Computed values

| formula | symmetry | system | method | remark | highest zone-center phonon frequency [cm-1] |
|---|---|---|---|---|---|
| BiAg2GaS4 | I-4 | - | GGA-PBEsol | without LO-TO splitting | 322 |
| InGa2AlSb4 | P-42m | +2% biaxial strain in the (001) plane | r²SCAN | without LO-TO splitting | 299 |